{"formula": "Hg₅S₂Se₃", "sg": "I4̄m2, no. 119", "xc": "DFT (PBEsol)", "Hill shear modulus [GPa]": 14.52, "E_VRH [GPa]": 40.03, "elastic constant C11 [GPa]": 80.90, "elastic constant C12 [GPa]": 34.38, "elastic constant C13 [GPa]": 49.45, "elastic constant C33 [GPa]": 64.47}
{"formula": "Sn₇Si₉", "sg": "R3m, no. 160", "xc": "PET-OMAD-S (machine-learned potential)", "Hill shear modulus [GPa]": 24.22, "E_VRH [GPa]": 63.95, "elastic constant C11 [GPa]": 92.97, "elastic constant C12 [GPa]": 40.70, "elastic constant C13 [GPa]": 38.56, "elastic constant C33 [GPa]": 112.9}
{"formula": "TlIrZrMg", "sg": "F4̄3m, no. 216", "xc": "PET-OMat-S (machine-learned potential)", "Hill shear modulus [GPa]": 34.61, "E_VRH [GPa]": 95.06, "elastic constant C11 [GPa]": 136.6, "elastic constant C12 [GPa]": 119.1, "elastic constant C44 [GPa]": 78.31, "Poisson's ratio from the Hill-averaged bulk and shear moduli": 0.373}
{"formula": "Al₆Zr₂Sc", "sg": "P6/mmm, no. 191", "xc": "PET-OMat-S (machine-learned potential)", "Hill shear modulus [GPa]": 63.69, "E_VRH [GPa]": 157.2, "elastic constant C11 [GPa]": 180.5, "elastic constant C12 [GPa]": 62.23, "elastic constant C13 [GPa]": 61.63, "elastic constant C33 [GPa]": 155.9}